Simulation summary

EuTe (europium monotelluride) [Fm-3m, #225]; WC; average vF 1.732 10⁵ m/s; max. atomic spin moment ms 6.742 μ_B [measured: ordered moment 6.94 μB (NaCl type, for Eu, extrapolated to 0 K)]
LiAgAuSn [F-43m, #216]; DFT (LDA) (remark: doubtful); average vF 11.71 10⁵ m/s
NbP (niobium monophosphide) [P63/mmc, #194]; WC (remark: doubtful); average vF 2.954 10⁵ m/s
hcp In [P63/mmc], started as hcp; DFT (LDA) (remark: doubtful); average vF 13.98 10⁵ m/s
NaTiNBr [R3m, #160], +1.5% isotropic strain within the (0001) plane; AM05; average vF 1.426 10⁵ m/s; max. atomic spin moment ms 0.871 μ_B; strain energy Es 4.606 meV atom⁻¹; ⟨σ∥⟩ (tension positive) 3.072 GPa
AlBAsSb [R3m, #160]; rev-vdW-DF2 (remark: doubtful); average vF 8.914 10⁵ m/s
SiSn [P-3m1, #164]; MS2; average vF 4.731 10⁵ m/s
Se (elemental selenium) [Pbam, #55]; r2SCAN+rVV10 (remark: doubtful); average vF 11.70 10⁵ m/s
BaY2Zr [P-6m2, #187], -0.5% [1-100] uniaxial strain; DFT-PBEsol (remark: doubtful); average vF 2.401 10⁵ m/s
rock-salt europous oxide, +1% [111] uniaxial strain; DFT-PBE; average vF 1.352 10⁵ m/s; max. atomic spin moment ms 6.574 μ_B; strain energy Es 0.551 meV atom⁻¹; σ (uniaxial, tension positive) 1.408 GPa [measured: unstrained EuO (rock salt, Fm-3m): ordered moment 6.9 μB (for Eu)]
In2NSb [R3m, #160]; DFT-PBEsol (remark: doubtful); average vF 5.176 10⁵ m/s
GdIn [Pm-3m, #221], cell parameters taken from CaIn; DFT-r2SCAN; average vF 5.203 10⁵ m/s; max. atomic spin moment ms 6.959 μ_B
Al (aluminium); DFT-PBE (remark: doubtful); average vF 14.55 10⁵ m/s
Li2InSn [Fm-3m, #225], at p = 4 GPa; DFT-PBEsol (remark: doubtful); average vF 11.70 10⁵ m/s
L10 NiCu; WC; average vF 2.919 10⁵ m/s
cubic tantalum(III) nitride; DFT-r2SCAN; average vF 10.32 10⁵ m/s
bcc gold; DFT-PBE; average vF 13.73 10⁵ m/s; C11 130.1 GPa; C12 139.4 GPa; C44 53.81 GPa
FeCoPtNi [Pmmm, #47], -2% [010] uniaxial strain; DFT-PBEsol (remark: doubtful); average vF 3.388 10⁵ m/s
TaTiRu2 [P4/mmm, #123], [110]–[001] shear strain: +1.5%; DFT-r2SCAN; average vF 3.496 10⁵ m/s; strain energy Es 1.019 meV atom⁻¹; shearing stress 1.443 GPa
InAlNSb [P3m1, #156]; DFT-PBEsol (remark: doubtful); average vF 4.003 10⁵ m/s
CdIn [Pmmn, #59], -1.5% isotropic strain within the (001) plane; DFT-PBE (remark: doubtful); average vF 11.88 10⁵ m/s
InBi (indium monobismuthide) [P4/nmm, #129], -2.4% [001] uniaxial strain; PBE+D3(BJ); average vF 6.547 10⁵ m/s; strain energy Es 1.935 meV atom⁻¹; σ (uniaxial, tension positive) -0.624 GPa
NiCu2 [I4/mmm, #139]; revPBE; average vF 4.375 10⁵ m/s
InLiSe [P4/mmm, #123]; DFT-PBE (remark: doubtful); average vF 6.968 10⁵ m/s